Compound	Symmetry	Method	Result
orthorhombic In6Pd6La	Immm	r2SCAN	worst-axis ρ_0λ 22.4 ×10⁻¹⁶ Ω m²
hexagonal VYB4	P6/mmm	r2SCAN	worst-axis ρ_0λ 33.8 ×10⁻¹⁶ Ω m²
orthorhombic Zn8Ag3Sr3	Immm	r2SCAN	worst-axis ρ_0λ 22.0 ×10⁻¹⁶ Ω m²
monoclinic Al5In	C2/m	r2SCAN	worst-axis ρ_0λ 6.80 ×10⁻¹⁶ Ω m²
MnPd6In5	Cmmm	r2SCAN	worst-axis ρ_0λ 11.6 ×10⁻¹⁶ Ω m²; transport spin polarisation 18 %
Mn2Au8Al	C2/m	r2SCAN	worst-axis ρ_0λ 27.4 ×10⁻¹⁶ Ω m²
tetragonal NiLaAsN	P4/nmm	r2SCAN	worst-axis ρ_0λ 41.7 ×10⁻¹⁶ Ω m²
MnAl3	Pmmn	r2SCAN	worst-axis ρ_0λ 82.6 ×10⁻¹⁶ Ω m²
orthorhombic Ta2TiC3	Immm	r2SCAN	worst-axis ρ_0λ 9.86 ×10⁻¹⁶ Ω m²
trigonal Te2Se	P-3m1	r²SCAN+rVV10	worst-axis ρ_0λ 25.6 ×10⁻¹⁶ Ω m²
tetragonal ordered CsYbAs0.5P0.5	P4mm	r²SCAN+rVV10	worst-axis ρ_0λ 626 ×10⁻¹⁶ Ω m²
monoclinic SnZn2Au8	C2/m	r2SCAN	worst-axis ρ_0λ 15.7 ×10⁻¹⁶ Ω m²
orthorhombic MnMo5Ta6	Immm	r2SCAN	worst-axis ρ_0λ 16.6 ×10⁻¹⁶ Ω m²
trigonal OsBiSrO6	P-31c	r2SCAN	worst-axis ρ_0λ 185 ×10⁻¹⁶ Ω m²; transport spin polarisation 100 %
orthorhombic Pt3B	Imm2	r2SCAN	worst-axis ρ_0λ 11.0 ×10⁻¹⁶ Ω m²
monoclinic Sn2Ir2Ca2B	C2/m	r2SCAN	worst-axis ρ_0λ 67.0 ×10⁻¹⁶ Ω m²